Calculated properties

Crystal, Case, Theory, Remark, Result
CCCC* → CCC* + C* on Si-terminated CoSi₂(111), -, optB88-vdW//rev-vdW-DF2, the same calculation in rev-vdW-DF2 missed its lab check; the surface itself rearranges; the saddle has no imaginary mode on a rigid slab, "forward barrier E_a,fwd, referenced to the adsorbed reactant 1.80 eV"
gaseous MoCl(CO)3⁺, "triplet, cation of: tricarbonylchloromolybdenum", ωB97M-V//ωB97X-D3(BJ), -, singlet–triplet electronic energy gap (E_S − E_T) 0.22 eV; quintet–triplet electronic energy gap (E_Q − E_T) 0.28 eV
a-InGaZnO (In:Ga:Zn = 1:1:4), "Zn atom (bonded to 4 O; 2.55 Å from the defect) at interstitial H (charge -1; as a hydroxyl; nearest metals Zn at 2.5 Å, In at 2.5 Å, Zn at 2.6 Å, Zn at 2.6 Å and In at 2.7 Å)", LAK on r2SCAN geometries, "such values missed their lab check; a learned potential made the glass; it may ionize in a larger cell; metals trap two of the electrons, and in HSE06 such forms are almost never as stable as charge +1; includes a lasting rearrangement of the glass", C_Q(⁶⁷Zn) 14.4 MHz
Si vacancy (V_Si) near the interface of a coherent Si₀.₅Ge₀.₅ film on Si(001), "3.5 Å into the Si0.5Ge0.5 from interface 1, at a site bonded to 2 Ge + 2 Si, Fermi level at the VBM of Si0.5Ge0.5, against Si", r²SCAN, one site in one model; not checked against measurements, formation energy of the 0 charge state 3.06 eV; formation energy of the -1 charge state 3.22 eV; formation energy of the -2 charge state 3.49 eV